Calculated properties

| compound | symmetry | system | method | remark | result |
|---|---|---|---|---|---|
| the gas-phase silylation MoO2(acac)2 + SiH2Cl2 → MoO2(SiHCl2)(acac) + Hacac | - | Hacac: acetylacetone (enol), acac: acetylacetonate | ωB97M-V//ωB97X-D3(BJ) | not checked against measurements; a species has a lower, rearranged form | enthalpy change of the reaction at 298 K 82.9 kJ mol⁻¹; reaction free energy ΔG at 100 °C and 1 bar 72.0 kJ mol⁻¹; reaction free energy ΔG at 200 °C and 1 bar 69.4 kJ mol⁻¹; reaction free energy ΔG at 300 °C and 1 bar 66.9 kJ mol⁻¹; reaction free energy ΔG at 400 °C and 1 bar 64.5 kJ mol⁻¹ |
| gas-phase protolysis Ru(CH3)Cp(CO)2 + HI → Ru(CH3)I(CO)2 + CpH | - | - | transition-state theory with Eckart tunneling on PW6B95-D3(BJ)//ωB97X-D3(BJ) | the same calculation in ωB97M-V missed its lab check on rates | log10 of the bimolecular rate constant in cm³/(molecule·s) at 100 °C (high-pressure limit) -28.9; log10 of the bimolecular rate constant in cm³/(molecule·s) at 200 °C (high-pressure limit) -25.7; log10 of the bimolecular rate constant in cm³/(molecule·s) at 300 °C (high-pressure limit) -23.6; log10 of the bimolecular rate constant in cm³/(molecule·s) at 400 °C (high-pressure limit) -22.1 |
| reaction Ru(acac)2(CO)2* → Ru(CH3C(O)CHC(CH2)O)(acac)(CO)2* + H* on Ru(10-11) | - | acac: acetylacetonate | rev-vdW-DF2 | this method missed its lab check; close to its periodic image, so may depend on the cell's size | transition-state energy relative to the adsorbed reactant 0.10 eV; E_TS relative to the gas-phase reactant -4.47 eV |
| CoSi | P2_13, cubic | freestanding 0.62-nm-thick (110)-oriented thin film, 12 layers, Si on both surfaces, cut plane 0.58 Å above the next Co/Si layer, 3.7 O per nm² as an ordered adlayer on the top surface | PBEsol on rescaled r2SCAN geometries | functionals differ widely on its moments | maximum magnetic moment per atomic site 0.21 μ_B; lowest site magnetic moment (largest moment taken as positive) -0.11 μ_B; summed site magnetic moments Σm_i per 17-atom cell 0.22 μ_B |
| Cu | Fm-3m, cubic | ordered alloy with Pd substituting for 1 of 16 Cu atoms, neutral Im-3m Cu15Pd cell, [110] uniaxial tensile loading, all other stresses relaxed to zero | DFT-r2SCAN | - | stored elastic energy at 1% elongation 0.6 meV/atom; stored elastic energy at 2.5% elongation 3.1 meV/atom; stored elastic energy at 5% elongation 10.3 meV/atom; stored elastic energy at 6.2% elongation 14.6 meV/atom; stored elastic energy at 7.5% elongation 19.2 meV/atom; stored elastic energy at 8.8% elongation 23.7 meV/atom |
| sapphire (Al2O3) | - | Ca–Cu complex (Ca_Al–Cu_i), charge +1, spin 1/2, about C1 symmetry, nucleus: O with 1 Cu at 1.91 Å and 4 Al at 1.91 to 2.10 Å, 1.91 Å from the atom with the most spin | DFT-HSE06 | - | ¹⁷O isotropic hyperfine coupling constant -37.0 MHz; anisotropic part b of the ¹⁷O hyperfine interaction (A∥ = a_iso + 2b) -14.9 MHz; oxygen-17 quadrupole coupling constant (QCC) 2.48 MHz; η 0.69; site spin magnetisation (Voronoi-cell integration) 0.077 electrons; PAW-sphere s spin population of the atom 0.005 electrons |
| (10-14) facet of MgCl2 | - | reaction Mg* + 2 Cl* + SMe2(g) → Mg vacancy + MgCl2(SMe2)(g) at a top Mg atom (originally bonded to 5 Cl), lateral cell area of 1.56 nm² | HSE06-D3(BJ)//r2SCAN+rVV10 | not checked against measurements | overall energy of reaction per atom etched 2.45 eV |
| BN | - | B primary knock-on atom (PKA), hexagonal BN structure, atom with 3 N neighbours, 192 atoms at 0 K, lattice from r2SCAN+rVV10, recoil direction [0.82 0.18 -1 0.92] (69° from a bond), passing 0.7 Å from the B atom 4.3 Å along the path | r2SCAN molecular dynamics | not checked against measurements; from the kinematics of one head-on collision with a free atom | lowest Xe ion impact energy that can deliver the threshold recoil for any residual damage 122 eV; electron beam energy threshold for any lasting displacement damage 147 keV |
| P21/c Hf0.5Zr0.5O2 with 6.25% of the cations replaced by Na, charge-balanced by O vacancies at 4.69% site concentration | - | unstressed, disorder represented by a single Hf15Zr15Na2O61 quasirandom cell | DFT-HSE06 | - | mean static k value at fixed strain 17.4; lowest principal static κ at fixed strain 15.3; intermediate principal component of the static permittivity tensor (clamped) 18.2; highest principal component of the static clamped-strain permittivity 18.8 |
| amorphous oxide with a metal composition of In:Ga:Zn = 3:1:1 | - | O atom (bonded to 4 Zn; 3.77 Å from the defect) at interstitial H (charge -1; as a hydroxyl; nearest metals In at 2.3 Å, Zn at 2.3 Å, Zn at 2.6 Å, In at 2.7 Å and In at 2.8 Å) | DFT-r2SCAN | such values missed their lab check; a learned potential made the glass; it may ionize in a larger cell; metals trap two of the electrons, and in HSE06 such forms are almost never as stable as charge +1 | ¹⁷O QCC (C_Q) 0.59 MHz; quadrupole asymmetry parameter η 0.82 |
| amorphous gallium-zinc oxide (1:2 Ga:Zn) | - | Zn atom (with a share of the trapped electrons; neighbours O at 1.94, 2.08 and 2.15 Å; nearest metal Zn at 2.46 Å; 4.96 Å from the defect) at interstitial H (charge -1; as a hydroxyl; nearest metals Zn at 2.4 Å, Zn at 2.4 Å, Zn at 2.7 Å, Zn at 2.9 Å and Ga at 3.3 Å) | DFT-r2SCAN | not checked against measurements; a learned potential made the glass; metals trap two of the electrons, and in HSE06 such forms are almost never as stable as charge +1; includes a lasting rearrangement of the glass; without the cell's charged background, about 0.2 eV higher per unit of positive charge; with the core hole its sign may differ | Zn 1s binding energy shift without final-state effects, relative to the Zn average in the defect-free film 0.70 eV; Zn 1s binding energy shift in the initial-state approximation, relative to the same atom without the defect 0.67 eV |
| interfacial Ga in the Mo(110)/N-TiN(111) coincidence interface (N-terminated TiN) | - | solute coverage 1 atom per 0.98 nm², 14:13 coincidence cell, 0.8° rotation, TiN strained 0.2% and -2.7% | DFT-PBEsol | not checked against measurements; an idealized interface, with no sites tried inside the TiN | solute binding energy at the most stable site relative to a substitutional site in bulk Mo, negative if bound -0.23 eV |
| β-Mo2N, clean (001) surface | - | ordered monolayer of the amine C4H11N (R-NH2 → RNH2*, R = butyl), 5.54 molecules/nm², 1 per cell | rev-vdW-DF2 | not checked against measurements; r2SCAN+rVV10's magnetism here may be an artefact; the uncoated surface has a lower, rebuilt form | SAM formation energy per molecule vs the unfunctionalized surface and gas-phase precursor (negative if exothermic) -1.31 eV; area-normalised energy of reaction between the uncoated substrate and the vapour (negative when exothermic) -7.3 eV/nm² |
| the reaction CCHCHCHC* → CHCHC* + CHC* on Al/Cu-terminated θ-CuAl2(101) | - | - | harmonic transition-state theory on optB88-vdW//rev-vdW-DF2 | the same calculation in rev-vdW-DF2 missed its lab check on barriers; the barrier may be too low, as DFT didn't follow the whole path | log10 of the forward rate coefficient in s⁻¹ at 200 °C 1.1; log10 of the forward rate coefficient in s⁻¹ at 300 °C 3.3; log10 of the forward rate coefficient in s⁻¹ at 400 °C 4.9; log10 of the site-normalized backward rate constant in s⁻¹ at unit coverages, 300 °C 6.6 |
| O-precovered Mo(110) (10.7 O per nm²) with adsorbed MoI4 | - | simulation cell of 1.12 nm² in the surface plane | rev-vdW-DF2 | the layer rearranges into a higher form than its reference, and a lower one may exist; it may split as it lands; the layer has a lower arrangement that the search missed | net adsorbate charge (Bader partitioning of the electron density) -0.13 e; adsorbate-induced work function change -0.43 eV; highest harmonic vibrational frequency of the adsorbate 230 1/cm |
| fluorinated MgO(111), with 13.1 F per nm² | - | reaction Mg(CH3)2* → Mg vacancy + Mg(CH3)2(g) at a top Mg atom (originally bonded to 3 O and 3 F), lateral cell area of 1.22 nm² | ωB97M-V//r2SCAN+rVV10 | not checked against measurements | desorption energy (E_des) of the etch product 4.79 eV |
| wurtzite AlN | P6_3mc, hexagonal | Ge–Hf complex (GeAl–HfAl), charge +1, spin 1/2, about C1 symmetry, nucleus: Ge with 4 N at 1.91 to 1.94 Å, part of the defect and with the most spin | DFT-HSE06 | this charge is never the stable one; the isotropic part lacks core polarization | ⁷³Ge Fermi contact hyperfine interaction -119 MHz; ⁷³Ge dipolar hyperfine constant T (A∥ = a_iso + 2T) -9.15 MHz |
| (101) surface of α-cristobalite SiO2 with 4.9 Q³ silanols per nm² | - | reaction O-WF4(OH)* + H2O → O-WF3(OH)2* + HF (co-reactant's ligand exchange; following O-H* + WF6 → O-WF5* + HF and then O-WF5* + H2O → O-WF4(OH)* + HF; the grafted W is bonded to one O of the surface), periodic cell with a 1.63 nm² cross section | HSE06-D3(BJ)//r2SCAN+rVV10 | - | calculated band gap of the thin slab before the reaction step (surface states included) 5.10 eV; slab HOMO energy vs. vacuum before reaction -9.54 eV; E_LUMO − E_vac of the slab before reaction -4.44 eV; calculated final-state band gap E_g of the thin slab (with surface states, without any gas-phase product) 5.09 eV; highest occupied orbital energy E_HOMO of the reacted slab (vacuum level at zero, any gaseous product desorbed) -9.41 eV; post-reaction slab LUMO (vs. vacuum, any volatile product removed) -4.33 eV |
| reaction AlH3(N(CH3)3)* → AlH3* + N(CH3)3* on Al-terminated γ-TiAl(110) precovered with 3.7 N(CH3)2 per nm² | - | simulation cell of 1.37 nm² in the surface plane | harmonic transition-state theory on optB88-vdW//rev-vdW-DF2 | the same calculation in rev-vdW-DF2 missed its lab check on clean surfaces' barriers; the barrier may be far too high, as the path may not begin at the reactant's lowest pose; the layer rearranges into a higher form than its reference, and a lower one may exist; the barrier may be far too high, as the top wasn't joined to the reactant; no saddle, as the path falls straight to the products; may be too fast, as any rise to the separated fragments isn't counted | log₁₀ of the reaction probability per gas-surface collision at 300 °C, without blocking by the layer 0.0 |
| orthorhombic (Pca2_1) HfO2(001) ferroelectric capacitor with Ti-terminated TiN(111) electrodes at zero bias | - | 8 cation planes thick, rock-salt TiN strained to fit the film, abrupt single-domain model, polarization counted from cubic fluorite, with 1/2 O added for each outermost cation at its top interface, at the bottom electrode | TASK on r2SCAN+rVV10 geometries | the same calculation in r2SCAN+rVV10 missed its lab check; includes any change in the interface's bonding | electron barrier change ΔΦ_n upon polarization switching (away from the electrode minus toward it) -0.25 eV |
| fourth transition state in the aqueous cleavage of the Si-N bond of Si(OH)2F-NHSiH3 (a cluster model of silicon nitride) by HF with H3PO4 | - | 3 further explicit waters, etchant at 1 mol/L, its parts already together, associative path; at this point: Si-N breaks | ωB97M-V/SMD//B3LYP-D4 | - | Wiberg bond index of the Si–N bond to the leaving group 0.10; central Si atomic charge (IAO) 2.03 e; leaving-nitrogen IAO charge -1.02 e |
| adsorbate-free GaP(110) | - | reaction PH2C(CH3)3(g) → PHC(CH3)3* + H* (dissociative adsorption; PHC(CH3)3 goes to the Ga atom and H to the P atom) at two bonded surface atoms (bare Ga and bare P), periodic cell with a 1.25 nm² cross section | r2SCAN+rVV10 | charges from the smooth valence density | Bader atomic charge on the reacting Ga centre at the saddle point 0.83 e; Bader atomic charge on the reacting H centre at the saddle point 0.02 e |
| splitting of chemisorbed SiBrN(CH3)2 into adsorbed SiN(CH3)2 and a bromine adatom on Si-terminated Mo5Si3(110) | - | - | optB88-vdW//rev-vdW-DF2 | not checked against measurements | reaction energy at infinite separation of the adsorbed species -0.65 eV |
| freestanding HfO2 membrane with (100) faces and 6 cation layers, derived from the polar oIII polymorph (Pca2_1) | - | polar axis c, 1×2 cell, bare, doped with 1 N for O and 1 F for O per 51 Å² cell, dopants in the middle layers | r2SCAN+rVV10 | not checked against measurements; the doped film is only metastable | mean doping-induced bond-vector change in cation layer 1 from the surface, averaged over both faces 0.01 Å; mean doping-induced bond-vector change in cation layer 2 from the surface, averaged over both faces 0.04 Å; mean doping-induced bond-vector change in cation layer 3 from the surface, averaged over both faces 0.09 Å |
| GaN(0001) at θ(Cl) = 0.75 ML with respect to top-layer Ga | - | etch step *GaCl + HCl(g) → *GaCl-Cl + H (on 1 N), where Cl is shared with Ga and Ga (HCl splitting its H-Cl bond), Ga site, starting bonds (Å): N 1.94, N 1.95, N 1.97, Cl 2.17, cell 1.05 nm² | rev-vdW-DF2//r2SCAN+rVV10 | not checked against measurements; the polar slab has an unscreened field | E_ads of the reactant prior to reaction (more negative = stronger binding) -0.18 eV; reaction energy from the separated reactants to the product 0.97 eV |
| bilayer of GaSe-type GaInS2 (S-Ga-In-S from the bottom) in AbbA BccB stacking | - | registry given bottom first, anions in caps | rev-vdW-DF2 | not checked against measurements | absolute VBM position (referenced to the vacuum above) -6.542 eV; vacuum-aligned CBM (top-side vacuum reference) -5.213 eV |
| outward migration of atomic phosphorus at the scandium-terminated (010) surface of ScSi | - | axes c < a < b, 1.7 P atoms/nm², from its most stable site 2.15 to 4.3 Å deep to that on the surface | BEEF-vdW on rescaled rev-vdW-DF2 geometries | not checked against measurements; run without spin, though it may be magnetic; the saddle leads to a state with a displaced host atom; not the effective barrier, as the route passes a lower minimum that would trap the atom | saddle-point energy relative to the initial site, ZPE not included 0.85 eV |
| reaction Si3H8* → SiH3SiH2* + SiH3* on Si-terminated CoSi2(111) precovered with 2.7 Me-amd per nm² | - | 1.49 nm² cell, Me-amd: N,N'-dimethylacetamidinate | optB88-vdW//rev-vdW-DF2 | the same calculation in rev-vdW-DF2 missed its lab check on clean surfaces' barriers; the layer has a lower arrangement that the search missed; the barrier may be too high, as the path starts above the reactants' lowest state; the layer rearranges into a higher form than its reference, and a lower one may exist; the clean surface's cell may differ in width | transition-state destabilisation relative to the clean surface, both energies referenced to the gas (positive = less stable) 0.31 eV |
| 4H-SiC | P63mc | B on Si's site next to Ga on Si's site, 4H polytype, charge -1, C1 symmetry, local vibrational mode: the highest of 3, in a phonon gap | DFT-r2SCAN | - | squared amplitude of the normalized mass-weighted eigenvector on a C atom 1.76 Å from the defect B 0.31; squared amplitude of the normalized mass-weighted eigenvector on a C atom 1.75 Å from the defect B 0.14; mode kinetic energy fraction on the defect B 0.12; mode KE fraction on one nearby C 0.06; squared amplitude of the normalized mass-weighted eigenvector on a C atom 1.68 Å from the defect B 0.03 |
| amorphous gallium-zinc oxide (5:1 Ga:Zn) | - | O atom (bonded to 4 Ga; 2.90 Å from the defect) at an O vacancy (charge 0; the missing O was bonded to 3 Ga; nearest metals Ga at 1.5 Å, Ga at 1.6 Å, Ga at 2.8 Å, Ga at 3.1 Å and Ga at 3.7 Å) | DFT-r2SCAN | such values missed their lab check; a learned potential made the glass | ¹⁷O QCC (C_Q) 2.41 MHz; quadrupole asymmetry parameter η 0.82 |
| amorphous gallium-zinc oxide (1:1 Ga:Zn) | - | O atom (bonded to 2 Ga and 2 Zn at 1.84 to 2.06 Å), quenched structure 8, no defects | HSE06 on r2SCAN geometries | such values missed their lab check; a learned potential made the glass | ¹⁷O QCC (C_Q) -3.20 MHz |
| rhombohedral (R3m) InGaZnO4 in which 4% of the Zn is replaced by Zr ([Zr] = 4.9×10²⁰ cm⁻³) | - | crystalline, separate Ga and Zn layers, periodic dopants (q = 0), undoped r2SCAN cell, w/o SOC | TASK on r2SCAN geometries | not checked against measurements | impurity scattering potential for electrons (rms matrix element times cell volume) at q = 0.50 Å⁻¹ and 0.80 eV from the conduction band edge 65 eV Å³ |